Computed values

Crystal & System & Theory & Remark & Result \\
\hline
amorphous In-Ga mixed oxide with a molar In-to-Ga ratio of 1:1 & O atom (of those within 4 Å) whose 1s level changes most at an O vacancy (charge +2) & r2SCAN & such values missed their lab check; a learned potential made the glass; some sites aren't minima in HSE06; some sites include a lasting rearrangement of the glass & unsigned ¹⁷O QCC (C_Q), avg. of 38 sites 3.98 MHz; ¹⁷O C_Q magnitude (min of 38 sites) 1.54 MHz; upper end of the range of ¹⁷O C_Q magnitudes across 38 sites 6.94 MHz; variability (1 SD) in the magnitude of the ¹⁷O QCC (C_Q) across 38 sites 1.57 MHz; average absolute ¹⁷O quadrupole coupling constant C_Q for the 10 sites where O is bonded to 2 In and 1 Ga 5.34 MHz; average absolute ¹⁷O quadrupole coupling constant C_Q for the 3 sites where O is bonded to 2 In and 2 Ga 2.77 MHz \\
a-Al$_{2}$O$_{3}$/a-In$_{3}$GaZn$_{2}$O$_{8}$ stack & O atom (bonded to 3 Al at 1.76 to 1.91 Å; 2.7 Å from the defect's centre; 4.2 Å into the amorphous Al2O3 from the interface) at an O vacancy with added F (charge +1; 1.8 Å into the amorphous Al2O3 from the interface) in a stack & HSE06 ΔSCF & atoms' shifts narrowly missed their lab check; one small model of the interface; includes a wider rearrangement of the stack & E$_{B}$ − ⟨E$_{B}$⟩ for O 1s (average taken inside the amorphous Al$_{2}$O$_{3}$ without the defect) 0.68 eV \\